formula  system  functional  remark  log10 of the forward rate constant in s⁻¹ at 200 °C, per site at unit coverages  log10 of the forward rate constant in s⁻¹ at 300 °C, per site at unit coverages  log10 of the forward rate constant in s⁻¹ at 400 °C, per site at unit coverages
reaction Ru(Me-amd)2(CO)2* + H* → Ru(Me-amd)(CO)2* + HMe-amd* on Ru(0001) precovered with 10.1 H per nm²  1.59 nm² cell, HMe-amd: N,N'-dimethylacetamidine, Me-amd: N,N'-dimethylacetamidinate  harmonic transition-state theory on optB88-vdW//rev-vdW-DF2  the same calculation in rev-vdW-DF2 missed its lab check on clean surfaces' barriers; the search may have missed a lower arrangement of the layer; the barrier may be too low, as DFT didn't follow the whole path; DFT didn't follow the whole path; may be too fast, as any rise to the separated fragments isn't counted  3.7  5.3  6.4
reaction H2* + Cl* → HCl* + H* on Mo(110) precovered with 8.9 Cl per nm²  in-plane cell area 1.12 nm²  harmonic transition-state theory on rev-vdW-DF2  this method missed its lab check on clean surfaces' barriers; the barrier may be too high, as the path starts above the reactants' lowest state; the layer rearranges into a higher form than its reference, and a lower one may exist  -0.3  1.3  2.4